DFT results

F replacing N next to S replacing N (F$_{\mathrm{N}}$–S$_{\mathrm{N}}$) in α-gallium(III) nitride (net spin 1 μB at charge +2 and 0 μB at charge +1) was studied in DD-r²SCAN (remark: one charge is never the lowest (negative U); the pair isn't bound at some charges; such values missed their lab check), where its emission FWHM at 0 K for electron capture in charge state +2 equals 0.42 eV and its full width at half maximum of the emission band at 0 K for hole capture at charge +1 equals 0.43 eV. Hg on Al's site in alpha-Al2O3 in R-3c (net spin 1 μB at charge 0 and 0 μB at charge -1) was studied in DD-r²SCAN (remark: such values missed their lab check), where its emission FWHM at 0 K for electron capture in charge state 0 equals 0.60 eV and its full width at half maximum of the emission band at 0 K for hole capture at charge -1 equals 0.55 eV.